DFT results

With r2SCAN meta-GGA, we obtain for orthorhombic intermetallic CeNi (Cmcm) a largest atomic moment of 0.73 μB, a magnetisation of 0.25 T, a size of the spin polarisation at Fermi level of 57 % and a lead of parallel spins over the best other order of 5 meV per magnetic atom.
With r2SCAN meta-GGA, we obtain for Ge4SeS3 (P-1) an electronic permittivity by r2SCAN of 11.21.
Calculations on a neutral O vacancy defect (Vac_O) in orthorhombic Co2AlO4 (cobalt aluminum oxide) (Imma) (under oxygen-rich conditions) with r²SCAN+U yield a defect formation energy of 4.76 eV.
With HSE06 hybrid DFT, we obtain for monoclinic Ba5Nb2O9(O2) (C2/c) a calculated band gap of 4.23 eV.
Calculations on PtGeS (Pca21) with r2SCAN meta-GGA yield an energy of formation of -0.68 eV per atom.
Calculations on triclinic Ag11CuAl12Se12S12 (P1) with HSEsol yield a volume of 22.0 Å³ per atom.
Calculations on tetragonal Sm2O2Te (I4/mmm) with HSE06 hybrid DFT (remark: 4f levels left out) yield a calculated band gap of 2.09 eV.
Calculations on As at the Te position (As_Te) in rhombohedral Ag2HfTeO6 (R3) with r²SCAN, against HSE06's band edges yield a defect's acceptor level, above the valence-band top of 0.96 eV and a defect's deepest level, from the nearer band edge of 0.96 eV.
Calculations on LiEu2Zn (P4/mmm) with r²SCAN+rVV10 yield a calculated band gap of 0.00 eV.
Calculations on monoclinic ordered Sr0.75Ca0.25TiO3 (Pm) with DD-r²SCANH with spin-orbit coupling yield a calculated band gap of 4.09 eV.
Calculations on monoclinic Cd2Sn2As3N (C2) with r2SCAN meta-GGA yield a net moment of 0.00 μB per atom.
With DFT-LDA, we obtain for the (10-10) surface of Sc3GaN2 (P63/mmc) a surface energy of 1.59 J/m².
With r2SCAN meta-GGA, we obtain for hexagonal PrZnGe (praseodymium zinc germanide) (P63/mmc) a mean energy of a set of vacancies of 1.91 eV.
Calculations on the (201) facet of orthorhombic intermetallic Fe5Ir7 (Cmmm) with r2SCAN meta-GGA yield an adsorption energy of O by r2SCAN of -0.26 eV, an adsorption energy of N by r2SCAN of -0.48 eV and an adsorption energy of N less that of O by r2SCAN of -0.221 eV.
Calculations on orthorhombic molybdenum tetraboride (Immm) with r²SCAN+rVV10 yield a volume of 8.5 Å³ per atom.
Calculations on cubic Zr2Rh6H (zirconium rhodium hydride) (Fm-3m) with r2SCAN meta-GGA yield a density of 10.80 g/cm³, an energy above competing phases of -3 meV/atom, a cohesive energy of 5.86 eV/atom and a states at Fermi level of 0.54 per eV per atom.
Calculations on orthorhombic K2AsP2 (Fddd) with optB86b-vdW yield an energy of formation of -0.46 eV per atom.
Calculations on RbNaSmTaO5 (P4/nmm) with r2SCAN meta-GGA yield a density of 6.35 g/cm³ and an energy above competing phases of -32 meV/atom.
With r²SCAN+rVV10, we obtain for tetragonal LiIrGe4 (lithium iridium germanide) (I4/mcm) an energy of formation of -0.26 eV per atom.
Calculations on triclinic intermetallic Li4Pd2Sn (P1) with r²SCAN+rVV10 yield an elongation of the equilibrium shape of 1.06, a flatness of the equilibrium shape of 1.04, a share of the equilibrium shape on its main form of face of 15 %, a mean surface energy of the equilibrium shape of 0.932 J/m², a formation energy of a 5 nm particle of -0.320 eV per atom and a sphericity of the equilibrium shape of 0.95.
With r2SCAN meta-GGA, we obtain for the (111) facet of cubic intermetallic Zr2IrZn (Fm-3m) a surface energy of 1.38 J/m².
Calculations on the (111) facet of cubic intermetallic MgPdIn (F-43m) with r2SCAN meta-GGA (remark: on the Mg side of (111), with the saddle 0.14 eV below the gas) yield a barrier to splitting gaseous H2O in r2SCAN of 0.00 eV.
With r2SCAN meta-GGA, we obtain for tetragonal intermetallic VCo4Ga3 (I4/mmm) a bulk modulus of 187 GPa.
With r²SCANh, we obtain for monoclinic Lu6In5CrO18 (lutetium indium chromium oxide) (Cm) a volume of 13.2 Å³ per atom.
With r²SCAN+rVV10, we obtain for a neutral Ge vacancy defect (Vac_Ge) in orthorhombic InGe2Te3 (Immm) a change of the net moment by a vacancy of 0.00 μB.
With RPA on RPBE's orbitals, for r²SCAN's lowest face, we obtain for half-Heusler ZrIrAs a surface energy by the RPA of 2.08 J/m².
Calculations on the (10-1) facet of monoclinic CaLa2TiO6 (calcium lanthanum titanium oxide) (P21/c) with r2SCAN meta-GGA yield a surface energy of 1.09 J/m².
Calculations on trigonal ordered AgIn0.5Ga0.5O2 (P-3m1) with r2SCAN meta-GGA yield an electronic permittivity by r2SCAN of 5.35.
Calculations on monoclinic Ag12Zn11In12WSe36 (Cm) with r²SCAN+rVV10 yield a density of 5.72 g/cm³, an energy above competing phases of 74 meV/atom, a cohesive energy of 3.22 eV/atom and a states at Fermi level of 0.07 per eV per atom.
Calculations on the (0001) surface of HgGa4As4Se (R3m) with r²SCAN+rVV10 (remark: may be polar) yield a surface energy of 0.81 J/m².
Calculations on the (001) facet of tetragonal TaNbSe (tantalum niobium selenide) (P4/nmm) with vdW-DF-cx yield a work function of 4.04 eV.
With r2SCAN meta-GGA, we obtain for trigonal ordered Hf0.5Zr1.5C (P-3m1) (spin-restricted) an energy of formation of -0.70 eV per atom.